Compound	Case	Method	Remark	Principal ²⁷Al hyperfine value (smallest in size) [MHz]	Principal ²⁷Al hyperfine value (middle in size) [MHz]	Principal ²⁷Al hyperfine value (largest in size) [MHz]
w-AlN	complex formed by an Al vacancy and O incorporated on the N sublattice, charge 0, spin 1, about Cs symmetry, nucleus: Al with 4 N at 1.83 to 1.92 Å, 4.54 Å from the atom with the most spin	hybrid DFT (HSE06)	the isotropic part lacks core polarization	-3.56	-4.92	-4.92
theta-Al2O3	complex formed by an O vacancy and an Al vacancy, charge 0, spin 1/2, on the Al site with 4 O at a mean 1.77 Å and the O site with 3 Al at a mean 1.83 Å, about Cs symmetry, nucleus: Al with 6 O at 1.85 to 2.04 Å, 1.89 Å from the atom with the most spin, mean of 2 alike	hybrid DFT (HSE06)	the isotropic part lacks core polarization	-22.2	-25.8	-26.0